Relaxed structures from a DFT study of an adlayer of NH2 on Rh(100)

They can include metastable forms and reference structures, such as a clean host or a free molecule. Learned potentials proposed many of the starting structures, and made any amorphous part.

A slab (H24N12Rh80), relaxed in rev-vdW-DF2 with the first 48 atoms held:
116
Lattice="10.7803 0 0 0 10.7803 0 0 0 22.5" pbc="T T F"
Rh 0 0 6
Rh 2.695 0 6
Rh 5.39 0 6
Rh 8.085 0 6
Rh 0 2.695 6
Rh 2.695 2.695 6
Rh 5.39 2.695 6
Rh 8.085 2.695 6
Rh 0 5.39 6
Rh 2.695 5.39 6
Rh 5.39 5.39 6
Rh 8.085 5.39 6
Rh 0 8.085 6
Rh 2.695 8.085 6
Rh 5.39 8.085 6
Rh 8.085 8.085 6
Rh 1.347 1.347 7.906
Rh 4.043 1.347 7.906
Rh 6.738 1.347 7.906
Rh 9.433 1.347 7.906
Rh 1.347 4.043 7.906
Rh 4.043 4.043 7.906
Rh 6.738 4.043 7.906
Rh 9.433 4.043 7.906
Rh 1.347 6.738 7.906
Rh 4.043 6.738 7.906
Rh 6.738 6.738 7.906
Rh 9.433 6.738 7.906
Rh 1.347 9.433 7.906
Rh 4.043 9.433 7.906
Rh 6.738 9.433 7.906
Rh 9.433 9.433 7.906
Rh 0 0 9.811
Rh 2.695 0 9.811
Rh 5.39 0 9.811
Rh 8.085 0 9.811
Rh 0 2.695 9.811
Rh 2.695 2.695 9.811
Rh 5.39 2.695 9.811
Rh 8.085 2.695 9.811
Rh 0 5.39 9.811
Rh 2.695 5.39 9.811
Rh 5.39 5.39 9.811
Rh 8.085 5.39 9.811
Rh 0 8.085 9.811
Rh 2.695 8.085 9.811
Rh 5.39 8.085 9.811
Rh 8.085 8.085 9.811
Rh 4.069 1.343 11.708
Rh 9.411 1.336 11.731
Rh 1.321 1.352 11.707
Rh 6.76 1.359 11.731
Rh 1.374 4.038 11.708
Rh 6.716 4.032 11.731
Rh 9.406 4.047 11.707
Rh 4.065 4.054 11.731
Rh 1.37 6.749 11.731
Rh 4.021 6.727 11.731
Rh 6.712 6.742 11.707
Rh 9.459 6.733 11.708
Rh 1.325 9.422 11.731
Rh 4.016 9.438 11.707
Rh 6.764 9.428 11.707
Rh 9.455 9.444 11.731
Rh 2.737 0.005 13.542
Rh 0.042 2.7 13.542
Rh 2.654 2.69 13.542
Rh 8.127 5.395 13.542
Rh 10.739 5.385 13.542
Rh 5.432 8.09 13.542
Rh 8.044 8.081 13.542
Rh 5.349 10.775 13.541
Rh 0.044 0.032 13.749
Rh 5.346 2.664 13.748
Rh 8.13 2.727 13.75
Rh 2.651 5.359 13.748
Rh 5.434 5.422 13.749
Rh 2.74 8.117 13.75
Rh 10.736 8.054 13.748
Rh 8.041 10.749 13.749
N 9.432 0 15.225
N 1.536 0.329 15.172
N 3.856 2.366 15.171
N 6.737 2.696 15.225
N 9.621 3.024 15.172
N 1.16 5.062 15.172
N 4.042 5.391 15.225
N 6.925 5.72 15.172
N 9.246 7.757 15.172
N 1.347 8.086 15.225
N 4.231 8.414 15.172
N 6.55 10.452 15.172
H 1.517 1.31 15.477
H 3.877 1.385 15.473
H 9.602 4.005 15.477
H 1.181 4.081 15.474
H 6.906 6.701 15.475
H 9.267 6.776 15.474
H 4.213 9.395 15.477
H 6.57 9.471 15.475
H 9.405 0.821 15.834
H 6.761 1.877 15.835
H 6.71 3.517 15.833
H 4.067 4.571 15.835
H 4.015 6.211 15.834
H 1.371 7.266 15.835
H 1.319 8.907 15.833
H 9.457 9.961 15.835
H 6.55 0.262 16.013
H 9.622 2.434 16.014
H 3.858 2.955 16.014
H 6.926 5.13 16.014
H 1.161 5.651 16.014
H 4.233 7.824 16.013
H 9.248 8.346 16.013
H 1.536 10.519 16.013

A slab (H24N12Rh80), relaxed in rev-vdW-DF2 with the first 48 atoms held:
116
Lattice="10.7803 0 0 0 10.7803 0 0 0 22.5" pbc="T T F"
Rh 0 0 6
Rh 2.695 0 6
Rh 5.39 0 6
Rh 8.085 0 6
Rh 0 2.695 6
Rh 2.695 2.695 6
Rh 5.39 2.695 6
Rh 8.085 2.695 6
Rh 0 5.39 6
Rh 2.695 5.39 6
Rh 5.39 5.39 6
Rh 8.085 5.39 6
Rh 0 8.085 6
Rh 2.695 8.085 6
Rh 5.39 8.085 6
Rh 8.085 8.085 6
Rh 1.347 1.347 7.906
Rh 4.043 1.347 7.906
Rh 6.738 1.347 7.906
Rh 9.433 1.347 7.906
Rh 1.347 4.043 7.906
Rh 4.043 4.043 7.906
Rh 6.738 4.043 7.906
Rh 9.433 4.043 7.906
Rh 1.347 6.738 7.906
Rh 4.043 6.738 7.906
Rh 6.738 6.738 7.906
Rh 9.433 6.738 7.906
Rh 1.347 9.433 7.906
Rh 4.043 9.433 7.906
Rh 6.738 9.433 7.906
Rh 9.433 9.433 7.906
Rh 0 0 9.811
Rh 2.695 0 9.811
Rh 5.39 0 9.811
Rh 8.085 0 9.811
Rh 0 2.695 9.811
Rh 2.695 2.695 9.811
Rh 5.39 2.695 9.811
Rh 8.085 2.695 9.811
Rh 0 5.39 9.811
Rh 2.695 5.39 9.811
Rh 5.39 5.39 9.811
Rh 8.085 5.39 9.811
Rh 0 8.085 9.811
Rh 2.695 8.085 9.811
Rh 5.39 8.085 9.811
Rh 8.085 8.085 9.811
Rh 1.351 1.35 11.695
Rh 9.448 1.346 11.721
Rh 6.726 1.354 11.702
Rh 1.324 4.042 11.704
Rh 4.071 4.031 11.722
Rh 6.749 4.045 11.746
Rh 9.417 4.041 11.71
Rh 4.048 6.738 11.694
Rh 6.741 6.717 11.745
Rh 9.43 6.743 11.695
Rh 1.345 6.768 11.742
Rh 1.373 9.425 11.742
Rh 4.019 9.445 11.744
Rh 6.712 9.429 11.704
Rh 9.459 9.426 11.718
Rh 4.042 1.347 11.766
Rh 8.108 0.002 13.532
Rh 10.723 0.001 13.543
Rh 2.696 2.718 13.539
Rh 0.044 5.386 13.52
Rh 2.652 5.39 13.506
Rh 5.448 8.08 13.538
Rh 8.049 8.09 13.549
Rh 5.423 2.71 13.61
Rh 8.069 2.677 13.563
Rh 5.403 10.767 13.748
Rh 2.656 0.05 13.773
Rh 10.774 2.68 13.796
Rh 5.349 5.386 13.782
Rh 8.118 5.386 13.767
Rh 2.733 8.067 13.786
Rh 10.755 8.085 13.775
N 4.029 0.347 15.219
N 9.263 2.353 15.197
N 1.51 2.981 15.19
N 3.79 5.15 15.172
N 9.659 5.36 15.177
N 6.746 5.6 15.242
N 1.352 7.672 15.237
N 4.283 8.112 15.191
N 9.239 8.397 15.182
N 6.899 10.628 15.174
N 1.127 10.735 15.188
H 9.27 1.374 15.508
H 1.489 3.944 15.541
H 3.72 4.198 15.543
H 1.344 6.672 15.481
H 9.255 9.37 15.51
H 4.272 1.297 15.582
H 6.9 9.713 15.637
N 5.541 2.654 15.684
H 6.77 6.528 15.683
H 1.097 9.878 15.741
H 1.05 0.748 15.828
H 9.739 4.523 15.756
H 9.717 6.175 15.79
H 4.384 7.307 15.812
H 4.373 8.956 15.756
H 6.812 0.597 15.867
H 6.527 2.485 15.925
H 3.667 5.811 15.948
H 1.637 2.343 15.985
H 9.173 2.954 16.027
H 6.774 4.861 15.954
H 9.18 7.778 15.999
H 3.93 10.507 16.035
H 5.338 3.573 16.091
H 1.392 8.213 16.114

A slab (H24N12Rh80), relaxed in rev-vdW-DF2 with the first 48 atoms held:
116
Lattice="10.7803 0 0 0 10.7803 0 0 0 22.5" pbc="T T F"
Rh 0 0 6
Rh 2.695 0 6
Rh 5.39 0 6
Rh 8.085 0 6
Rh 0 2.695 6
Rh 2.695 2.695 6
Rh 5.39 2.695 6
Rh 8.085 2.695 6
Rh 0 5.39 6
Rh 2.695 5.39 6
Rh 5.39 5.39 6
Rh 8.085 5.39 6
Rh 0 8.085 6
Rh 2.695 8.085 6
Rh 5.39 8.085 6
Rh 8.085 8.085 6
Rh 1.347 1.347 7.906
Rh 4.043 1.347 7.906
Rh 6.738 1.347 7.906
Rh 9.433 1.347 7.906
Rh 1.347 4.043 7.906
Rh 4.043 4.043 7.906
Rh 6.738 4.043 7.906
Rh 9.433 4.043 7.906
Rh 1.347 6.738 7.906
Rh 4.043 6.738 7.906
Rh 6.738 6.738 7.906
Rh 9.433 6.738 7.906
Rh 1.347 9.433 7.906
Rh 4.043 9.433 7.906
Rh 6.738 9.433 7.906
Rh 9.433 9.433 7.906
Rh 0 0 9.811
Rh 2.695 0 9.811
Rh 5.39 0 9.811
Rh 8.085 0 9.811
Rh 0 2.695 9.811
Rh 2.695 2.695 9.811
Rh 5.39 2.695 9.811
Rh 8.085 2.695 9.811
Rh 0 5.39 9.811
Rh 2.695 5.39 9.811
Rh 5.39 5.39 9.811
Rh 8.085 5.39 9.811
Rh 0 8.085 9.811
Rh 2.695 8.085 9.811
Rh 5.39 8.085 9.811
Rh 8.085 8.085 9.811
Rh 4.019 1.319 11.738
Rh 9.458 1.334 11.698
Rh 1.345 1.357 11.687
Rh 6.734 1.357 11.68
Rh 4.046 4.033 11.681
Rh 9.435 4.033 11.687
Rh 1.323 4.056 11.698
Rh 6.762 4.071 11.738
Rh 4.071 6.731 11.719
Rh 9.403 6.734 11.72
Rh 1.345 6.765 11.749
Rh 1.377 9.436 11.72
Rh 6.71 9.439 11.719
Rh 9.435 9.406 11.749
Rh 6.738 6.748 11.776
Rh 4.042 9.423 11.776
Rh 8.118 0.026 13.522
Rh 10.746 0.021 13.527
Rh 2.712 2.721 13.529
Rh 5.39 2.695 13.451
Rh 8.068 2.669 13.529
Rh 0.035 5.369 13.527
Rh 2.663 5.364 13.522
Rh 0 8.085 13.734
Rh 2.67 8.059 13.732
Rh 5.39 8.085 13.723
Rh 8.11 8.111 13.731
Rh 2.668 0.044 13.773
Rh 5.418 0.063 13.774
Rh 0 2.695 13.767
Rh 5.362 5.327 13.774
Rh 8.112 5.346 13.773
N 6.94 0.207 15.186
N 4.04 0.538 15.213
N 9.266 2.431 15.18
N 1.514 2.959 15.18
N 6.741 4.85 15.213
N 3.841 5.183 15.187
N 9.639 5.463 15.187
N 1.333 7.574 15.191
N 6.749 7.874 15.209
N 4.031 8.296 15.209
N 9.447 8.596 15.191
N 1.142 10.708 15.187
H 4.053 1.557 15.384
H 6.728 3.832 15.384
H 1.334 6.567 15.407
H 9.446 9.603 15.408
H 9.277 1.474 15.547
H 1.503 3.917 15.547
H 6.92 1.142 15.608
H 3.861 4.247 15.607
H 9.671 6.339 15.709
H 6.747 6.961 15.66
H 4.033 9.209 15.661
H 1.109 9.831 15.71
H 1.082 0.697 15.859
H 9.698 4.694 15.859
H 3.82 5.878 15.941
H 4.068 7.58 15.942
H 6.713 8.589 15.943
H 6.96 10.291 15.94
H 1.589 2.308 15.971
H 9.19 3.082 15.97
H 4.059 0.071 16.135
H 6.724 5.316 16.135
H 1.376 8.108 16.071
H 9.405 8.062 16.071

A slab (H24N12Rh80), relaxed in rev-vdW-DF2 with the first 48 atoms held:
116
Lattice="10.7803 0 0 0 10.7803 0 0 0 22.5" pbc="T T F"
Rh 0 0 6
Rh 2.695 0 6
Rh 5.39 0 6
Rh 8.085 0 6
Rh 0 2.695 6
Rh 2.695 2.695 6
Rh 5.39 2.695 6
Rh 8.085 2.695 6
Rh 0 5.39 6
Rh 2.695 5.39 6
Rh 5.39 5.39 6
Rh 8.085 5.39 6
Rh 0 8.085 6
Rh 2.695 8.085 6
Rh 5.39 8.085 6
Rh 8.085 8.085 6
Rh 1.347 1.347 7.906
Rh 4.043 1.347 7.906
Rh 6.738 1.347 7.906
Rh 9.433 1.347 7.906
Rh 1.347 4.043 7.906
Rh 4.043 4.043 7.906
Rh 6.738 4.043 7.906
Rh 9.433 4.043 7.906
Rh 1.347 6.738 7.906
Rh 4.043 6.738 7.906
Rh 6.738 6.738 7.906
Rh 9.433 6.738 7.906
Rh 1.347 9.433 7.906
Rh 4.043 9.433 7.906
Rh 6.738 9.433 7.906
Rh 9.433 9.433 7.906
Rh 0 0 9.811
Rh 2.695 0 9.811
Rh 5.39 0 9.811
Rh 8.085 0 9.811
Rh 0 2.695 9.811
Rh 2.695 2.695 9.811
Rh 5.39 2.695 9.811
Rh 8.085 2.695 9.811
Rh 0 5.39 9.811
Rh 2.695 5.39 9.811
Rh 5.39 5.39 9.811
Rh 8.085 5.39 9.811
Rh 0 8.085 9.811
Rh 2.695 8.085 9.811
Rh 5.39 8.085 9.811
Rh 8.085 8.085 9.811
Rh 1.373 1.359 11.723
Rh 4.07 1.359 11.713
Rh 6.711 1.358 11.725
Rh 9.406 1.352 11.721
Rh 1.321 4.029 11.72
Rh 4.04 4.035 11.738
Rh 6.765 4.036 11.72
Rh 4.015 6.739 11.705
Rh 6.769 6.739 11.704
Rh 9.459 6.726 11.735
Rh 1.321 6.752 11.73
Rh 1.37 9.414 11.729
Rh 4.046 9.433 11.685
Rh 6.709 9.427 11.704
Rh 9.432 9.434 11.685
Rh 9.437 4.038 11.768
Rh 2.74 5.409 13.53
Rh 5.36 5.415 13.528
Rh 5.421 8.088 13.533
Rh 8.042 8.092 13.534
Rh 2.673 10.774 13.523
Rh 8.101 10.752 13.542
Rh 10.777 10.763 13.451
Rh 0.012 2.64 13.746
Rh 2.694 2.706 13.725
Rh 5.364 2.732 13.721
Rh 8.098 2.661 13.72
Rh 0.044 5.39 13.75
Rh 8.045 5.42 13.753
Rh 2.719 8.09 13.765
Rh 10.751 8.127 13.771
Rh 5.39 10.754 13.77
N 3.861 0.056 15.186
N 9.427 2.206 15.183
N 1.376 2.26 15.199
N 6.73 2.687 15.203
N 4.027 3.176 15.187
N 9.437 5.281 15.23
N 1.557 5.402 15.185
N 6.551 5.734 15.173
N 4.227 7.809 15.172
N 9.235 8.334 15.176
N 1.35 8.49 15.226
N 6.892 10.439 15.185
H 9.446 1.194 15.389
H 4.035 4.179 15.419
H 1.355 1.262 15.455
H 6.572 6.716 15.476
H 4.22 6.842 15.516
H 9.251 9.29 15.55
H 1.341 9.486 15.488
H 6.879 9.456 15.482
H 3.83 0.917 15.733
H 9.446 4.398 15.744
H 6.71 1.859 15.801
H 6.747 3.508 15.812
H 1.569 4.574 15.784
H 1.571 6.227 15.787
H 3.799 10.053 15.84
H 9.475 6.031 15.927
H 6.914 0.239 16.034
H 6.551 5.144 16.016
H 9.215 7.681 15.968
H 4.275 8.444 15.977
H 4.063 2.63 16.059
H 9.416 2.715 16.081
H 1.346 2.825 16.06
H 1.308 7.932 16.092

A slab (H26N13Rh80), relaxed in rev-vdW-DF2 with the first 48 atoms held:
119
Lattice="10.7803 0 0 0 10.7803 0 0 0 22.5" pbc="T T F"
Rh 0 0 6
Rh 2.695 0 6
Rh 5.39 0 6
Rh 8.085 0 6
Rh 0 2.695 6
Rh 2.695 2.695 6
Rh 5.39 2.695 6
Rh 8.085 2.695 6
Rh 0 5.39 6
Rh 2.695 5.39 6
Rh 5.39 5.39 6
Rh 8.085 5.39 6
Rh 0 8.085 6
Rh 2.695 8.085 6
Rh 5.39 8.085 6
Rh 8.085 8.085 6
Rh 1.347 1.347 7.906
Rh 4.043 1.347 7.906
Rh 6.738 1.347 7.906
Rh 9.433 1.347 7.906
Rh 1.347 4.043 7.906
Rh 4.043 4.043 7.906
Rh 6.738 4.043 7.906
Rh 9.433 4.043 7.906
Rh 1.347 6.738 7.906
Rh 4.043 6.738 7.906
Rh 6.738 6.738 7.906
Rh 9.433 6.738 7.906
Rh 1.347 9.433 7.906
Rh 4.043 9.433 7.906
Rh 6.738 9.433 7.906
Rh 9.433 9.433 7.906
Rh 0 0 9.811
Rh 2.695 0 9.811
Rh 5.39 0 9.811
Rh 8.085 0 9.811
Rh 0 2.695 9.811
Rh 2.695 2.695 9.811
Rh 5.39 2.695 9.811
Rh 8.085 2.695 9.811
Rh 0 5.39 9.811
Rh 2.695 5.39 9.811
Rh 5.39 5.39 9.811
Rh 8.085 5.39 9.811
Rh 0 8.085 9.811
Rh 2.695 8.085 9.811
Rh 5.39 8.085 9.811
Rh 8.085 8.085 9.811
Rh 9.452 1.343 11.695
Rh 1.352 1.351 11.683
Rh 6.712 1.369 11.71
Rh 1.326 4.046 11.692
Rh 4.066 4.023 11.706
Rh 9.427 4.035 11.685
Rh 4.073 6.734 11.712
Rh 9.409 6.741 11.708
Rh 1.344 6.767 11.733
Rh 1.373 9.43 11.711
Rh 6.708 9.436 11.711
Rh 9.436 9.404 11.734
Rh 4.039 1.335 11.756
Rh 6.739 4.052 11.762
Rh 6.742 6.738 11.766
Rh 4.039 9.431 11.766
Rh 8.118 0.016 13.499
Rh 10.73 0.018 13.517
Rh 2.688 2.714 13.52
Rh 8.08 2.676 13.538
Rh 0.054 5.372 13.516
Rh 2.661 5.372 13.497
Rh 5.388 2.698 13.639
Rh 2.637 0.034 13.741
Rh 8.151 5.366 13.729
Rh 0.001 8.086 13.728
Rh 2.664 8.057 13.728
Rh 5.392 8.085 13.686
Rh 8.118 8.114 13.726
Rh 5.409 0.029 13.798
Rh 10.775 2.693 13.784
Rh 5.36 5.361 13.802
N 6.977 0.204 15.171
N 3.966 0.343 15.215
N 9.272 2.417 15.189
N 1.508 2.966 15.174
N 6.824 5.026 15.209
N 3.787 5.166 15.172
N 9.661 5.453 15.172
N 1.33 7.594 15.191
N 6.735 7.971 15.19
N 4.051 8.17 15.19
N 9.45 8.579 15.19
N 1.121 10.723 15.175
H 6.833 4.026 15.449
H 1.327 6.59 15.417
H 9.454 9.584 15.414
H 7.046 1.158 15.538
H 4.045 1.332 15.542
H 9.293 1.454 15.543
H 1.505 3.926 15.535
H 3.752 4.214 15.554
N 5.176 2.679 15.742
H 9.683 6.319 15.713
H 6.662 7.098 15.709
H 4.124 9.029 15.733
H 1.102 9.858 15.716
H 1.069 0.727 15.828
H 9.705 4.669 15.827
H 4.129 7.386 15.842
H 3.665 5.825 15.948
H 6.666 8.738 15.864
H 1.646 2.322 15.962
H 9.205 3.055 15.991
H 7.079 10.331 15.955
H 6.949 5.549 16.09
H 9.405 8.037 16.065
H 1.375 8.137 16.066
H 3.86 10.547 16.063
H 5.298 3.569 16.232
H 5.738 1.999 16.264

A slab (H26N13Rh80), relaxed in rev-vdW-DF2 with the first 48 atoms held:
119
Lattice="10.7803 0 0 0 10.7803 0 0 0 22.5" pbc="T T F"
Rh 0 0 6
Rh 2.695 0 6
Rh 5.39 0 6
Rh 8.085 0 6
Rh 0 2.695 6
Rh 2.695 2.695 6
Rh 5.39 2.695 6
Rh 8.085 2.695 6
Rh 0 5.39 6
Rh 2.695 5.39 6
Rh 5.39 5.39 6
Rh 8.085 5.39 6
Rh 0 8.085 6
Rh 2.695 8.085 6
Rh 5.39 8.085 6
Rh 8.085 8.085 6
Rh 1.347 1.347 7.906
Rh 4.043 1.347 7.906
Rh 6.738 1.347 7.906
Rh 9.433 1.347 7.906
Rh 1.347 4.043 7.906
Rh 4.043 4.043 7.906
Rh 6.738 4.043 7.906
Rh 9.433 4.043 7.906
Rh 1.347 6.738 7.906
Rh 4.043 6.738 7.906
Rh 6.738 6.738 7.906
Rh 9.433 6.738 7.906
Rh 1.347 9.433 7.906
Rh 4.043 9.433 7.906
Rh 6.738 9.433 7.906
Rh 9.433 9.433 7.906
Rh 0 0 9.811
Rh 2.695 0 9.811
Rh 5.39 0 9.811
Rh 8.085 0 9.811
Rh 0 2.695 9.811
Rh 2.695 2.695 9.811
Rh 5.39 2.695 9.811
Rh 8.085 2.695 9.811
Rh 0 5.39 9.811
Rh 2.695 5.39 9.811
Rh 5.39 5.39 9.811
Rh 8.085 5.39 9.811
Rh 0 8.085 9.811
Rh 2.695 8.085 9.811
Rh 5.39 8.085 9.811
Rh 8.085 8.085 9.811
Rh 1.355 1.344 11.683
Rh 9.46 1.35 11.7
Rh 6.722 1.363 11.711
Rh 4.041 4.044 11.746
Rh 6.747 4.031 11.742
Rh 1.328 4.052 11.709
Rh 9.455 4.054 11.723
Rh 1.345 6.732 11.726
Rh 4.069 6.724 11.714
Rh 9.405 6.739 11.707
Rh 1.37 9.429 11.693
Rh 6.71 9.418 11.728
Rh 9.405 9.429 11.691
Rh 4.066 9.452 11.725
Rh 4.046 1.344 11.752
Rh 6.733 6.73 11.762
Rh 8.135 -0.001 13.502
Rh 2.698 2.689 13.513
Rh 8.091 2.674 13.548
Rh 0.029 8.111 13.523
Rh 2.638 8.106 13.523
Rh 10.738 10.779 13.522
Rh 5.406 2.67 13.643
Rh 2.646 -0.001 13.736
Rh 0.033 5.428 13.707
Rh 2.683 5.402 13.707
Rh 8.103 5.374 13.687
Rh 5.337 8.078 13.724
Rh 5.425 0.011 13.793
Rh 0.006 2.664 13.792
Rh 5.373 5.355 13.754
Rh 8.119 8.117 13.76
N 7 0.208 15.164
N 3.987 0.282 15.208
N 9.291 2.333 15.191
N 1.537 2.758 15.186
N 3.981 5.009 15.186
N 6.79 5.068 15.172
N 9.456 5.351 15.188
N 1.357 5.881 15.174
N 3.831 8.061 15.164
N 6.699 8.05 15.222
N 9.619 8.407 15.173
N 1.146 10.515 15.162
H 6.835 4.076 15.439
H 1.353 6.885 15.405
H 7.063 1.172 15.507
H 9.314 1.344 15.47
H 3.98 4.022 15.492
H 9.607 9.383 15.492
H 1.165 9.556 15.525
H 4.015 1.259 15.556
H 1.604 3.623 15.726
H 3.823 7.22 15.741
H 1.661 1.981 15.84
N 5.26 2.621 15.77
H 9.47 4.506 15.761
H 9.434 6.155 15.819
H 6.645 7.212 15.802
H 3.842 8.861 15.796
H 6.59 8.846 15.855
H 1.097 0.388 15.952
H 1.315 5.333 16.045
H 3.971 5.601 16.027
H 6.885 5.634 16.027
H 9.621 7.803 16.006
H 3.955 10.449 16.035
H 7.147 10.351 15.954
H 9.268 2.895 16.054
H 5.669 1.814 16.249
H 5.534 3.434 16.329

A slab (H26N13Rh80), relaxed in rev-vdW-DF2 with the first 48 atoms held:
119
Lattice="10.7803 0 0 0 10.7803 0 0 0 22.5" pbc="T T F"
Rh 0 0 6
Rh 2.695 0 6
Rh 5.39 0 6
Rh 8.085 0 6
Rh 0 2.695 6
Rh 2.695 2.695 6
Rh 5.39 2.695 6
Rh 8.085 2.695 6
Rh 0 5.39 6
Rh 2.695 5.39 6
Rh 5.39 5.39 6
Rh 8.085 5.39 6
Rh 0 8.085 6
Rh 2.695 8.085 6
Rh 5.39 8.085 6
Rh 8.085 8.085 6
Rh 1.347 1.347 7.906
Rh 4.043 1.347 7.906
Rh 6.738 1.347 7.906
Rh 9.433 1.347 7.906
Rh 1.347 4.043 7.906
Rh 4.043 4.043 7.906
Rh 6.738 4.043 7.906
Rh 9.433 4.043 7.906
Rh 1.347 6.738 7.906
Rh 4.043 6.738 7.906
Rh 6.738 6.738 7.906
Rh 9.433 6.738 7.906
Rh 1.347 9.433 7.906
Rh 4.043 9.433 7.906
Rh 6.738 9.433 7.906
Rh 9.433 9.433 7.906
Rh 0 0 9.811
Rh 2.695 0 9.811
Rh 5.39 0 9.811
Rh 8.085 0 9.811
Rh 0 2.695 9.811
Rh 2.695 2.695 9.811
Rh 5.39 2.695 9.811
Rh 8.085 2.695 9.811
Rh 0 5.39 9.811
Rh 2.695 5.39 9.811
Rh 5.39 5.39 9.811
Rh 8.085 5.39 9.811
Rh 0 8.085 9.811
Rh 2.695 8.085 9.811
Rh 5.39 8.085 9.811
Rh 8.085 8.085 9.811
Rh 1.342 1.335 11.68
Rh 4.043 1.347 11.743
Rh 6.743 1.335 11.68
Rh 4.043 4.043 11.743
Rh 1.342 4.056 11.68
Rh 6.743 4.055 11.68
Rh 4.043 6.719 11.676
Rh 9.433 6.745 11.721
Rh 9.433 9.426 11.72
Rh 4.043 9.452 11.675
Rh 9.433 1.328 11.759
Rh 9.433 4.063 11.759
Rh 1.341 6.726 11.763
Rh 6.745 6.725 11.763
Rh 1.34 9.445 11.763
Rh 6.745 9.445 11.763
Rh 2.687 2.695 13.543
Rh 5.398 2.695 13.543
Rh 8.092 2.695 13.546
Rh 10.774 2.695 13.546
Rh 2.707 8.085 13.535
Rh 5.378 8.085 13.535
Rh 8.095 8.085 13.607
Rh 10.77 8.085 13.607
Rh 2.711 0.005 13.714
Rh 5.375 0.004 13.714
Rh 2.71 5.386 13.714
Rh 5.375 5.385 13.714
Rh 0.005 5.398 13.762
Rh 8.079 5.398 13.762
Rh 0.006 10.772 13.763
Rh 8.079 10.772 13.763
N 1.331 2.695 15.128
N 6.754 2.695 15.128
N 4.042 8.084 15.121
N 9.433 0.414 15.217
N 4.043 0.489 15.171
N 4.042 4.899 15.17
N 9.433 4.978 15.217
N 1.409 5.768 15.187
N 6.675 5.768 15.188
N 1.41 10.402 15.187
N 6.676 10.402 15.188
H 4.043 1.49 15.411
H 4.042 3.897 15.408
H 9.433 1.404 15.499
H 9.433 3.99 15.502
H 1.397 6.746 15.528
H 6.686 6.746 15.526
H 1.399 9.424 15.528
H 6.69 9.423 15.529
H 1.302 1.872 15.729
H 6.784 1.873 15.729
H 1.301 3.517 15.731
H 6.784 3.517 15.73
H 4.041 7.257 15.721
N 0.148 8.084 15.683
N 7.938 8.085 15.683
H 4.043 8.91 15.723
H 1.463 0.238 16.009
H 6.623 0.237 16.009
H 1.461 5.151 16.008
H 6.622 5.152 16.01
H 4.042 5.453 16.038
H 8.452 7.275 16.045
H 10.409 7.278 16.045
H 8.458 8.888 16.05
H 4.043 10.713 16.037
H 9.433 5.576 16.055
H 10.414 8.891 16.051
H 9.433 10.6 16.058

A slab (H26N13Rh80), relaxed in rev-vdW-DF2 with the first 48 atoms held:
119
Lattice="10.7803 0 0 0 10.7803 0 0 0 22.5" pbc="T T F"
Rh 0 0 6
Rh 2.695 0 6
Rh 5.39 0 6
Rh 8.085 0 6
Rh 0 2.695 6
Rh 2.695 2.695 6
Rh 5.39 2.695 6
Rh 8.085 2.695 6
Rh 0 5.39 6
Rh 2.695 5.39 6
Rh 5.39 5.39 6
Rh 8.085 5.39 6
Rh 0 8.085 6
Rh 2.695 8.085 6
Rh 5.39 8.085 6
Rh 8.085 8.085 6
Rh 1.347 1.347 7.906
Rh 4.043 1.347 7.906
Rh 6.738 1.347 7.906
Rh 9.433 1.347 7.906
Rh 1.347 4.043 7.906
Rh 4.043 4.043 7.906
Rh 6.738 4.043 7.906
Rh 9.433 4.043 7.906
Rh 1.347 6.738 7.906
Rh 4.043 6.738 7.906
Rh 6.738 6.738 7.906
Rh 9.433 6.738 7.906
Rh 1.347 9.433 7.906
Rh 4.043 9.433 7.906
Rh 6.738 9.433 7.906
Rh 9.433 9.433 7.906
Rh 0 0 9.811
Rh 2.695 0 9.811
Rh 5.39 0 9.811
Rh 8.085 0 9.811
Rh 0 2.695 9.811
Rh 2.695 2.695 9.811
Rh 5.39 2.695 9.811
Rh 8.085 2.695 9.811
Rh 0 5.39 9.811
Rh 2.695 5.39 9.811
Rh 5.39 5.39 9.811
Rh 8.085 5.39 9.811
Rh 0 8.085 9.811
Rh 2.695 8.085 9.811
Rh 5.39 8.085 9.811
Rh 8.085 8.085 9.811
Rh 1.334 1.336 11.695
Rh 9.448 1.334 11.711
Rh 4.056 1.353 11.721
Rh 6.714 1.365 11.713
Rh 1.326 4.044 11.69
Rh 4.064 4.033 11.711
Rh 9.427 4.038 11.691
Rh 4.07 6.729 11.721
Rh 9.414 6.744 11.717
Rh 1.35 6.76 11.729
Rh 1.361 9.426 11.72
Rh 4.05 9.417 11.742
Rh 6.715 9.432 11.711
Rh 6.732 4.059 11.76
Rh 6.742 6.733 11.764
Rh 9.442 9.425 11.751
Rh 2.667 0.021 13.534
Rh 8.09 0.022 13.508
Rh 2.683 2.702 13.506
Rh 8.064 2.683 13.52
Rh 0.063 5.375 13.524
Rh 2.652 5.372 13.52
Rh 0.032 0.023 13.594
Rh 5.374 2.684 13.64
Rh 8.155 5.371 13.745
Rh 2.659 8.092 13.743
Rh 5.387 8.08 13.682
Rh 8.107 8.133 13.722
Rh 10.772 8.082 13.727
Rh 5.376 0.022 13.836
Rh 10.756 2.694 13.795
Rh 5.356 5.354 13.805
N 6.961 0.211 15.187
N 3.793 0.305 15.182
N 9.214 2.449 15.185
N 1.506 2.808 15.164
N 6.815 5.023 15.217
N 3.786 5.136 15.179
N 9.684 5.421 15.181
N 1.316 7.758 15.214
N 6.727 7.984 15.186
N 4.06 8.154 15.194
N 9.426 8.491 15.187
H 3.86 1.279 15.532
H 6.836 4.022 15.453
H 9.668 9.446 15.549
H 7.018 1.165 15.559
H 9.175 1.495 15.558
H 3.79 4.178 15.553
H 1.336 6.794 15.568
N 5.131 2.646 15.724
H 1.553 3.694 15.677
H 6.679 7.112 15.711
H 4.186 9.002 15.748
N 0.132 10.737 15.673
H 1.593 2.012 15.804
H 9.774 4.615 15.802
H 9.746 6.265 15.751
H 4.128 7.356 15.829
H 6.652 8.756 15.852
H 1.072 10.402 15.92
H 9.077 3.104 15.963
H 3.678 5.784 15.968
H 9.34 7.859 15.995
H 1.276 8.43 15.989
H 7.153 10.337 15.954
H 3.619 10.478 15.994
H 0.08 0.895 16.082
H 6.917 5.544 16.102
H 5.554 1.861 16.226
H 5.373 3.486 16.256
